Calculated properties

HSE06 on r2SCAN geometries gives an O atom (bonded to 3 In and 1 Zn; 3.45 Å from the defect) at an O vacancy (charge 0; the missing O was bonded to 1 In, 1 Ga and 2 Zn; nearest metals Ga at 1.5 Å, In at 2.0 Å, Zn at 2.1 Å, Zn at 2.8 Å and Zn at 2.9 Å) in In-Ga-Zn oxide (amorphous, 5:1:6 metal atomic ratio) (remark: such values missed their lab check; a learned potential made the glass) a quadrupole coupling C_Q of ¹⁷O of 2.56 MHz. r2SCAN meta-GGA gives an O atom (bonded to 1 In, 1 Ga and 1 Zn; 2.95 Å from the defect) at an O vacancy holding two H (charge 0; as two H on metals; the missing O was bonded to 2 In, 1 Ga and 1 Zn; nearest metals In at 2.0 Å, Ga at 2.3 Å, In at 2.5 Å, Zn at 2.5 Å and Zn at 3.4 Å) in low-density amorphous InGaZnO4 (4.75 g/cm³) (remark: such values missed their lab check; a learned potential made the glass) a quadrupole coupling C_Q of ¹⁷O of 5.00 MHz and a field-gradient asymmetry η of 0.54. LAK on r2SCAN geometries gives an O atom (bonded to 1 Ga and 3 Zn; 3.92 Å from the defect) at interstitial H (charge -1; as a hydroxyl; nearest metals Zn at 2.3 Å, In at 2.6 Å, Ga at 2.7 Å, In at 2.8 Å and Ga at 2.8 Å) in In-Ga-Zn oxide (amorphous, 1:1:4 metal atomic ratio) (remark: such values missed their lab check; a learned potential made the glass; it may ionize in a larger cell; metals trap two of the electrons, and in HSE06 such forms are almost never as stable as charge +1; the sign means little, as η is near 1) a quadrupole coupling C_Q of ¹⁷O of -3.24 MHz. r2SCAN meta-GGA gives an O atom (bonded to 3 In and 1 Ga; 2.70 Å from the defect) at an O vacancy (charge 0; the missing O was bonded to 3 In and 1 Ga; nearest metals Ga at 1.7 Å, In at 2.0 Å, In at 2.5 Å, In at 2.7 Å and In at 3.2 Å) in non-crystalline In-Ga oxide of metal composition In:Ga = 1:1 (remark: such values missed their lab check; a learned potential made the glass; it may ionize in a larger cell; the sign means little, as η is near 1) a quadrupole coupling C_Q of ¹⁷O of 1.84 MHz and a field-gradient asymmetry η of 0.96. HSE06 on r2SCAN geometries gives an O atom (bonded to 2 In and 2 Zn at 1.96 to 2.23 Å) in non-crystalline In-Zn oxide of metal composition In:Zn = 1:2 (quenched sample no. 1, free of defects) (remark: such values missed their lab check; a learned potential made the glass) a quadrupole coupling C_Q of ¹⁷O of -1.81 MHz. r2SCAN with semicore states gives an O atom (bonded to 2 In and 2 Zn at 2.05 to 2.19 Å) in non-crystalline In-Zn oxide of metal composition In:Zn = 2:1 (quenched sample no. 2, free of defects) (remark: such values missed their lab check; a learned potential made the glass) a quadrupole coupling C_Q of ¹⁷O of -3.59 MHz. LAK on r2SCAN geometries predicts that an O atom (bonded to 3 In and 1 Ga; 2.99 Å from the defect) at an O vacancy (charge 0; the missing O was bonded to 3 In; nearest metals In at 1.8 Å, In at 1.8 Å, In at 2.1 Å, Ga at 3.6 Å and Zn at 3.7 Å) in In-Ga-Zn oxide (amorphous, 3:1:2 metal atomic ratio) (remark: such values missed their lab check; a learned potential made the glass) has a quadrupole coupling C_Q of ¹⁷O of 1.46 MHz. HSE06 on r2SCAN geometries gives an O atom (bonded to 2 In and 1 Ga; 3.47 Å from the defect) at an O vacancy (charge 0; the missing O was bonded to 2 In and 1 Ga; nearest metals In at 1.6 Å, In at 1.8 Å, Ga at 2.8 Å, In at 3.2 Å and In at 3.9 Å) in amorphous In-Ga-Zn oxide (In:Ga:Zn = 4:1:1) (remark: such values missed their lab check; a learned potential made the glass; includes a lasting rearrangement of the glass) a quadrupole coupling C_Q of ¹⁷O of 5.15 MHz. HSE06 on r2SCAN geometries predicts that an O atom (bonded to 2 In, 1 Ga and 1 Zn at 1.89 to 2.32 Å) in amorphous In-Ga-Zn oxide (In:Ga:Zn = 4:2:3) (defect-free, quenched sample 2) (remark: such values missed their lab check; a learned potential made the glass) has a quadrupole coupling C_Q of ¹⁷O of -3.63 MHz. HSE06 on r2SCAN geometries gives an O atom (bonded to 2 In, 1 Ga and 1 Zn; 3.23 Å from the defect) at an O vacancy holding one H (charge -1; as H on metal; the missing O was bonded to 1 In, 1 Ga and 2 Zn; nearest metals Ga at 1.5 Å, In at 1.9 Å, Zn at 2.2 Å, In at 3.0 Å and In at 3.6 Å) in amorphous In-Ga-Zn oxide (In:Ga:Zn = 2:1:2) (remark: such values missed their lab check; a learned potential made the glass; metals trap two of the electrons, and in HSE06 such forms are almost never as stable as charge +1) a quadrupole coupling C_Q of ¹⁷O of 3.36 MHz. r2SCAN meta-GGA predicts that an O atom (bonded to 1 In, 1 Ga and 1 Zn at 1.83 to 2.11 Å) in In-Ga-Zn oxide (amorphous, 1:1:2 metal atomic ratio) (quenched sample no. 2, free of defects) (remark: such values missed their lab check; a learned potential made the glass) has a quadrupole coupling C_Q of ¹⁷O of 5.86 MHz and a field-gradient asymmetry η of 0.35. LAK on r2SCAN geometries gives an O atom (bonded to 4 In; 2.52 Å from the defect) at interstitial H (charge +1; as a hydroxyl; nearest metals In at 2.5 Å, In at 2.7 Å, Zn at 2.7 Å, In at 2.9 Å and In at 3.1 Å) in In-Ga-Zn oxide (amorphous, 10:1:1 metal atomic ratio) (remark: such values missed their lab check; a learned potential made the glass) a quadrupole coupling C_Q of ¹⁷O of 1.54 MHz. r2SCAN meta-GGA gives an O atom (bonded to 3 In and 1 Ga at 1.86 to 2.33 Å) in non-crystalline In-Ga oxide of metal composition In:Ga = 3:1 (quenched sample no. 1, free of defects) (remark: such values missed their lab check; a learned potential made the glass) a quadrupole coupling C_Q of ¹⁷O of -3.19 MHz and a field-gradient asymmetry η of 0.04. LAK on r2SCAN geometries gives an O atom (bonded to 1 In and 2 Ga; 3.53 Å from the defect) at an O vacancy (charge 0; the missing O was bonded to 1 Ga and 3 Zn; nearest metals Zn at 1.5 Å, Zn at 1.6 Å, Zn at 1.6 Å, Ga at 2.7 Å and In at 3.5 Å) in In-Ga-Zn oxide (amorphous, 1:2:1 metal atomic ratio) (remark: such values missed their lab check; a learned potential made the glass) a quadrupole coupling C_Q of ¹⁷O of 5.82 MHz. LAK on r2SCAN geometries gives an O atom (bonded to 3 In at 2.05 to 2.14 Å) in amorphous In-Zn oxide (In:Zn = 5:1) (defect-free, quenched sample 2) (remark: such values missed their lab check; a learned potential made the glass) a quadrupole coupling C_Q of ¹⁷O of 4.62 MHz. r2SCAN meta-GGA predicts that an O atom (bonded to 2 In, 1 Ga and 1 Zn; to 2 In and 1 Ga without the defect; 3.16 Å from the defect) at an O vacancy (charge 0; the missing O was bonded to 2 In, 1 Ga and 1 Zn; nearest metals Zn at 1.7 Å, Ga at 1.7 Å, In at 2.6 Å, In at 3.0 Å and In at 3.7 Å) in In-Ga-Zn oxide (amorphous, 3:2:1 metal atomic ratio) (remark: such values missed their lab check; a learned potential made the glass) has a quadrupole coupling C_Q of ¹⁷O of 4.24 MHz and a field-gradient asymmetry η of 0.24. LAK on r2SCAN geometries gives an O atom (bonded to 1 In and 3 Zn at 1.96 to 2.23 Å) in amorphous In-Ga-Zn oxide (In:Ga:Zn = 1:3:6) (defect-free, quenched sample 2) (remark: such values missed their lab check; a learned potential made the glass) a quadrupole coupling C_Q of ¹⁷O of -2.68 MHz. HSE06 on r2SCAN geometries gives an O atom (bonded to 1 In, 2 Ga and 1 Zn; 3.45 Å from the defect) at interstitial H (charge -1; as H on metal; nearest metals Ga at 1.6 Å, In at 2.2 Å, Ga at 3.0 Å, Zn at 3.0 Å and Ga at 3.3 Å) in In-Ga-Zn oxide (amorphous, 2:3:1 metal atomic ratio) (remark: such values missed their lab check; a learned potential made the glass; usually not the lowest form at this charge; includes a lasting rearrangement of the glass) a quadrupole coupling C_Q of ¹⁷O of 4.37 MHz. r2SCAN meta-GGA gives an O atom (bonded to 3 In and 1 Ga; 3.02 Å from the defect) at an O vacancy holding one H (charge -1; as H on metal; the missing O was bonded to 3 In; nearest metals In at 1.8 Å, In at 1.9 Å, In at 2.1 Å, Ga at 3.5 Å and In at 3.7 Å) in In-Ga-Zn oxide (amorphous, 3:1:1 metal atomic ratio) (remark: such values missed their lab check; a learned potential made the glass; it may ionize in a larger cell; metals trap two of the electrons, and in HSE06 such forms are almost never as stable as charge +1) a quadrupole coupling C_Q of ¹⁷O of -2.88 MHz and a field-gradient asymmetry η of 0.29. r2SCAN with semicore states predicts that an O atom (bonded to 2 Ga and 1 Zn at 1.82 to 2.00 Å) in amorphous Ga-Zn oxide (Ga:Zn = 1:1) (defect-free, quenched sample 2) (remark: such values missed their lab check; a learned potential made the glass) has a quadrupole coupling C_Q of ¹⁷O of 4.73 MHz. LAK on r2SCAN geometries predicts that an O atom (bonded to 2 In, 1 Ga and 1 Zn; 3.46 Å from the defect) at an O vacancy holding one H (charge +1; as H on metal; the missing O was bonded to 2 In and 2 Zn; nearest metals Zn at 2.0 Å, In at 2.2 Å, In at 2.2 Å, Zn at 2.5 Å and Zn at 3.5 Å) in In-Ga-Zn oxide (amorphous, 2:1:1 metal atomic ratio) (remark: such values missed their lab check; a learned potential made the glass) has a quadrupole coupling C_Q of ¹⁷O of -3.40 MHz. r2SCAN meta-GGA predicts that an O atom (bonded to 4 In; to 3 In without the defect; 2.76 Å from the defect) at interstitial H (charge -1; as H on metal; nearest metals In at 1.8 Å, In at 2.2 Å, In at 2.5 Å, In at 3.0 Å and In at 3.2 Å) in non-crystalline In-Ga oxide of metal composition In:Ga = 2:1 (remark: such values missed their lab check; a learned potential made the glass; usually not the lowest form at this charge; includes a lasting rearrangement of the glass) has a quadrupole coupling C_Q of ¹⁷O of 3.98 MHz and a field-gradient asymmetry η of 0.30. r2SCAN meta-GGA gives an O atom (bonded to 3 In and 1 Zn; 2.80 Å from the defect) at an O vacancy holding one H (charge +1; as H on metal; the missing O was bonded to 3 In and 1 Zn; nearest metals In at 2.0 Å, In at 2.2 Å, Zn at 2.2 Å, In at 2.7 Å and In at 3.5 Å) in In-Ga-Zn oxide (amorphous, 5:1:3 metal atomic ratio) (remark: such values missed their lab check; a learned potential made the glass; the sign means little, as η is near 1) a quadrupole coupling C_Q of ¹⁷O of 1.32 MHz and a field-gradient asymmetry η of 0.94. r2SCAN meta-GGA predicts that an O atom (bonded to 3 In and 1 Zn; 3.29 Å from the defect) at interstitial H (charge -1; as a hydroxyl; nearest metals Zn at 2.5 Å, Zn at 2.6 Å, Zn at 2.7 Å, In at 2.8 Å and Zn at 3.0 Å) in non-crystalline In-Zn oxide of metal composition In:Zn = 1:1 (remark: such values missed their lab check; a learned potential made the glass; it may ionize in a larger cell; metals trap two of the electrons, and in HSE06 such forms are almost never as stable as charge +1; includes a lasting rearrangement of the glass) has a quadrupole coupling C_Q of ¹⁷O of -1.07 MHz and a field-gradient asymmetry η of 0.73. LAK on r2SCAN geometries gives an O atom (bonded to 1 In and 3 Zn at 1.96 to 2.12 Å) in amorphous In-Zn oxide (In:Zn = 1:3) (defect-free, quenched sample 2) (remark: such values missed their lab check; a learned potential made the glass) a quadrupole coupling C_Q of ¹⁷O of 2.91 MHz. HSE06 on r2SCAN geometries predicts that an O atom (bonded to 3 In; 3.62 Å from the defect) at an O vacancy (charge 0; the missing O was bonded to 4 In; nearest metals In at 1.6 Å, In at 1.8 Å, In at 2.2 Å, In at 2.5 Å and In at 3.6 Å) in In2O3 in the amorphous phase (remark: such values missed their lab check; a learned potential made the glass) has a quadrupole coupling C_Q of ¹⁷O of 5.15 MHz.